DFT results

When O6Ra2SeZn [Fm-3m] is calculated with MGGAC (remark: doubtful: so small a gap may close between the k-points), the calculated band-gap energy is 0.1 eV. When Al2InN4Sc [C2/m] (+1.6% biaxial strain in the (100) plane, other dimensions held) is calculated with GW (G0W0 from r2SCAN), the calculated band-gap energy is 3.2 eV. When Ba2LaNbO6 [R-3] is calculated with DFT-HSE06, the calculated band-gap energy is 4.7 eV. We ran PBEsol0 on Ag2AlBS4 [I-4] (-0.75% biaxial strain in the (001) plane) and found that its calculated band-gap energy is 3.8 eV. We ran r2SCAN0 on InN6Sc4Y [P-3m1] and found that its calculated band-gap energy is 2.3 eV. We ran DFT-PBEsol on Li2RbSb2Sc [P-3m1] and found that its calculated band-gap energy is 0.3 eV. When BN (P63/mmc) is measured, the band gap is 6.0 eV (hexagonal, direct). When hexagonal BN is calculated with RS-DDH, the calculated band-gap energy is 6.3 eV. We ran HSE12s+SOC on GeLaOPd [P4/nmm] and found that its calculated band-gap energy is 0.0 eV.